First-principles data

compound; case; theory; remark; result
reaction SnClBr₃(g) → SnBr₃(g) + Cl(g); -; B2GP-PLYP-D3(BJ)//ωB97X-D3(BJ); not checked against measurements; D_0 3.41 eV
the reaction Ir(CH2CHCH2)(CO)3* + H* → Ir(CO)3* + CH3CHCH2* on Ir(211); -; optB88-vdW//rev-vdW-DF2; this method puts whole depositions too far uphill; reaction energy for separately adsorbed reactants and products -1.72 eV
gaseous PhEt; name: ethylbenzene; binary-encounter-Bethe (BEB) theory on Hartree-Fock orbitals with an ωB97M-V threshold; not checked against measurements; energy of the electron-impact ionisation cross-section maximum 74 eV
Co at the Σ9 (221)[1-10] symmetric tilt grain boundary in fcc Cu; substituting for Cu 3.4 Å from the boundary plane, one solute atom per 0.77 nm²; r2SCAN; this method missed its lab check; solute segregation energy, referenced to a substitutional site in bulk Cu (negative values favour segregation) 0.01 eV
bare (100) face of TiN; "reaction [C6H6N]* + MoO2Br2 → Br* + [C6H6N]MoO2Br at a full inhibitor layer of aniline (bound by aniline → C6H6N* + ½ H2; 4.5 per nm²), cell footprint 1.78 nm²"; optB88-vdW//r2SCAN+rVV10; "not checked against measurements; from a constrained structure, not a true saddle; the top may be a constrained point on the way into the layer"; transition-state energy referenced to the reactants at infinite separation 1.67 eV
amorphous WO₃ surface bearing 4.1 OH groups per square nanometer, a model of the native oxide on W metal; "reaction [C5H13O2Si]* + Ru(tmm)(CO)3 → [C5H13O2Si]Ru(tmm)(CO)2* + CO (Ru(tmm)(CO)3 = tricarbonyl(trimethylenemethane)ruthenium) at a full inhibitor layer of trimethoxy(propyl)silane (bound by Si(nPr)(OMe)3 + H* → SiC5H13O2* + CH4O; 2.0 per nm²), less one molecule per cell,, cell footprint 1.46 nm²"; HSE06-D3(BJ)//r2SCAN+rVV10; "not checked against measurements; one patch of a glass that a learned potential made"; "energy of the adsorbed products relative to the separated reactants 0.73 eV; overall energy change of reaction from isolated reactants to isolated products 0.98 eV"
gas-phase reaction FeCl2 → FeCl + Cl; -; a collision-limit estimate on ωB97M(2)//PBE0-D3(BJ); "not checked against measurements; a ground state's spin is unsure"; "upper bound on log10(k∞/s⁻¹) at 200 °C -33.9; upper bound on log10(k∞/s⁻¹) at 300 °C -25.1; upper bound on log10(k∞/s⁻¹) at 400 °C -18.9"
bare Ru(0001) surface; ordered monolayer of the phosphonic acid C8H19O3P (R-PO(OH)2 → RPO3* + H2, R = octyl), 1-molecule cell, 3.97 molecules/nm²; r2SCAN+rVV10 on rev-vdW-DF2 geometries; "this kind of calculation missed its lab check; such changes were mostly too negative"; Φ_coated − Φ_uncoated -1.07 eV